PBEsol ΔSCF on r²SCAN geometries run on ordered Hf0.5Zr0.5O2 (Pc, No. 7), La_Zr–Ta_Hf, polar orthorhombic phase, Hf and Zr in alternate (001) planes, charge 0, atom: O with 1 Ta at 1.93 Å, 1 Zr at 2.13 Å and 1 La at 2.25 Å, 1.9 Å from the defect (remark: such values missed their lab check) finished: ΔEB(O 1s) relative to the same site in the perfect lattice = 0.10 eV, O 1s core-level binding energy shift relative to the average over O sites in the perfect crystal = -0.12 eV
PBEsol ΔSCF on HSE06 geometries run on amorphous Al2O3 on amorphous SiO2, O atom (bonded to 1 H at 0.96 Å, 1 Si at 1.71 Å and 1 Al at 1.83 Å; bonded to the added H; 0.4 Å into the amorphous Al2O3 from the interface) at an O vacancy with added 2 H (charge +2; 0.4 Å into the amorphous Al2O3 from the interface) in a stack (remark: atoms' shifts narrowly missed their lab check; one small model of the interface; includes a wider rearrangement of the stack) finished: O 1s core-level shift (CLS) referenced to the same atom in the defect-free cell = 2.66 eV, O 1s binding-energy shift excluding final-state screening, vs. the same atom with no defect = 2.29 eV, contribution of final-state screening to the oxygen 1s XPS shift compared with the same atom without the defect = 0.37 eV